First-principles data

When a surface Ga atom (bonded to 3 O, and to F of the adsorbate; 1.7 Å below the adsorbate-free surface's top heavy atom; one of 2 alike) beside reacted NF3 (split into NO (with O from the slab, on O), F (on In and Zn) and 2 × F (on Ga)) on bare amorphous InGaZnO4 (coverage 0.86 per nm²) is calculated with r2SCAN+rVV10 (remark: one small patch, and a learned potential made the glass; other products may be lower), the shortest Ga–O bond length is 1.80 angstrom, the longest Ga–O bond length is 1.85 angstrom and the Ga–F bond length to the adsorbate is 1.86 angstrom.